[HSE06-D3//r2SCAN+rVV10] RuCpEt(CO)2 adsorbed on amorphous HfO2 with 6.7 OH per nm², coverage 0.84 per nm², intact (remark: not checked against measurements; one small patch, and a learned potential made the glass): electronic adsorption energy ΔE_ads, exothermic negative = -1.34 eV
[r2SCAN+rVV10] Ru(EtCp)2 adsorbed on Si0.5Ge0.5(100)-(2×1), with one Cl on each dimer atom, associative (non-dissociative) adsorption at 0.82 nm⁻² (remark: not checked against measurements; the gap nearly closes, so it's sensitive to the cell and method; one random arrangement of the alloy): electronic adsorption energy ΔE_ads, exothermic negative = -0.70 eV
[RPBE-D3//r2SCAN+rVV10] SiPh(OMe)3 adsorbed on amorphous Al2O3 with 7.2 OH per nm², associative (non-dissociative) adsorption at 0.45 nm⁻² (remark: not checked against measurements; one small patch, and a learned potential made the glass; the surface is metastable, as it has a lower form): electronic adsorption energy ΔE_ads, exothermic negative = -1.55 eV
[RPBE//rev-vdW-DF2] chd adsorbed on Ru(0001), chd: 1,3-cyclohexadiene (remark: the same calculation in rev-vdW-DF2 missed its lab check): adsorbate binding energy (negative = attractive) = -0.72 eV, formation energy relative to CH4(g) and H2(g) = 6.54 eV
[ωB97M-V//r2SCAN+rVV10] Al(iBu)3 adsorbed on α-cristobalite SiO2(101) with 4.9 single silanols per nm², associative (non-dissociative) adsorption at 0.61 nm⁻² (remark: the same calculation in r2SCAN+rVV10 missed its lab check): electronic adsorption energy ΔE_ads, exothermic negative = -1.47 eV
[vdW-DF2] HfCl4 adsorbed on Mo(110), with half a layer of O in threefold hollows (2×1), coverage 0.89 per nm², intact (remark: not checked against measurements; at best metastable, as a reacted form is lower in r2SCAN+rVV10): electronic adsorption energy ΔE_ads, exothermic negative = -1.59 eV
[rev-vdW-DF2] COS on clean C54-TiSi2(001), associative (non-dissociative) adsorption at 0.64 nm⁻² (remark: not checked against measurements; partly dissociated, with a bond stretched by over 18%; the thin slab distorts; the surface is metastable, as it has a lower form): electronic adsorption energy ΔE_ads, exothermic negative = -2.43 eV
[rev-vdW-DF2] CF4 on the bare TiN(100) surface, associative (non-dissociative) adsorption at 0.86 nm⁻² (remark: the same calculation in r2SCAN+rVV10 missed its lab check; the program warned about an electronic state): electronic adsorption energy ΔE_ads, exothermic negative = -0.21 eV
[r2SCAN+rVV10] SF6 adsorbed on Si(100)-(2×1), with one F on each dimer atom, coverage 0.85 per nm², intact (remark: not checked against measurements; at best metastable, as a reacted form is lower in r2SCAN+rVV10): electronic adsorption energy ΔE_ads, exothermic negative = -0.31 eV
[ωB97M-V//r2SCAN+rVV10] EtCOOH adsorbed on bare α-MoO3(010), coverage 0.77 per nm², intact: electronic adsorption energy ΔE_ads, exothermic negative = -0.54 eV
[HSE06-D3//r2SCAN+rVV10] Ru(EtCp)2 adsorbed on β-Si3N4(0001) with 6.0 F and 6.0 NH per nm², coverage 0.67 per nm², intact (remark: not checked against measurements): electronic adsorption energy ΔE_ads, exothermic negative = -0.81 eV
[rev-vdW-DF2//r2SCAN+rVV10] acetic acid molecule adsorbed on the bare (111) surface of Cu2O, associative (non-dissociative) adsorption at 0.81 nm⁻²: electronic adsorption energy ΔE_ads, exothermic negative = -1.43 eV
[optB88-vdW//rev-vdW-DF2] C2H4 adsorbed on Ir(111) precovered with 9.7 Zn per nm², 1.03 nm² cell (remark: the same calculation in rev-vdW-DF2 missed its lab check on clean surfaces): adsorbate binding energy (negative = attractive) = -0.97 eV, ΔE_ads relative to the clean surface (positive = weaker adsorption) = 0.38 eV
[r2SCAN+rVV10] adsorbed N2O on hydroxylated anatase-TiO2(001), 4.7 terminal OH/nm², associative (non-dissociative) adsorption at 0.78 nm⁻² (remark: not checked against measurements; the real surface's reconstruction is left out): electronic adsorption energy ΔE_ads, exothermic negative = -0.37 eV
[r2SCAN+rVV10] SiCl4 on Ge(100)-(2×1) where every dimer carries one OH on one atom and one H on the other, the OH always on the same side of the row, associative (non-dissociative) adsorption at 0.78 nm⁻² (remark: not checked against measurements; at best metastable, as a reacted form is lower in r2SCAN+rVV10): electronic adsorption energy ΔE_ads, exothermic negative = -0.51 eV
[rev-vdW-DF2] H2 adsorbed on Ni/Si-terminated NiSi(111) precovered with 2.6 Si per nm², 1.16 nm² cell (remark: this method missed its lab check on clean surfaces): adsorbate binding energy (negative = attractive) = -0.06 eV, ΔE_ads relative to the clean surface (positive = weaker adsorption) = 0.01 eV
[ωB97M-V//r2SCAN+rVV10] HCl on AlN(0001) with the top Al atoms 75% NH2- and 25% NH3-covered, associative (non-dissociative) adsorption at 1.00 nm⁻² (remark: not checked against measurements; the slab has an unscreened polarization field; at best metastable, as a reacted form is lower in r2SCAN+rVV10): electronic adsorption energy ΔE_ads, exothermic negative = -0.16 eV
[rev-vdW-DF2] CH3CHCCCH2 on the Ru/Si-terminated CsCl-type RuSi(110) surface (remark: this method missed its lab check): adsorbate binding energy (negative = attractive) = -2.47 eV, formation energy relative to CH4(g) and H2(g) = 4.99 eV
[r2SCAN+rVV10] Hf(OMe)4 adsorbed on bare W(110), associative (non-dissociative) adsorption at 0.88 nm⁻² (remark: this method missed its lab check; counts from the monomer, though the vapour can be largely dimers): electronic adsorption energy ΔE_ads, exothermic negative = -3.75 eV
[rev-vdW-DF2] AlHCl2 on Rh(111) (remark: this method missed its lab check): adsorbate binding energy (negative = attractive) = -2.86 eV, E_form (ref. Al(s), HCl(g), H2(g)) = -4.53 eV
[r2SCAN+rVV10//rev-vdW-DF2] (CH3)3CNH2* on the N-terminated ε-TaN(10-11) surface (remark: the same calculation in rev-vdW-DF2 missed its lab check): adsorbate binding energy (negative = attractive) = -2.16 eV, E_f [CH4(g)/NH3(g)/H2(g) reference] = 0.77 eV
[r2SCAN+rVV10//rev-vdW-DF2] Ni(Me-amd)2 adsorbed on Al/Ni-terminated NiAl(110) precovered with 4.9 CN per nm², 1.64 nm² cell, Me-amd: N,N'-dimethylacetamidinate (remark: the same calculation in rev-vdW-DF2 missed its lab check on clean surfaces): adsorbate binding energy (negative = attractive) = -3.34 eV
[r2SCAN+rVV10] Ti(NMe2)4 adsorbed on bare CoSi2(111), ending in a Si-Co-Si trilayer, coverage 0.91 per nm², intact (remark: not checked against measurements): electronic adsorption energy ΔE_ads, exothermic negative = -3.11 eV
[RPBE-D3//r2SCAN+rVV10] ZrCp(NMe2)3 adsorbed on bare amorphous InGaZnO4, associative (non-dissociative) adsorption at 0.86 nm⁻² (remark: not checked against measurements; one small patch, and a learned potential made the glass; at best metastable, as a reacted form is lower in r2SCAN+rVV10): electronic adsorption energy ΔE_ads, exothermic negative = -3.17 eV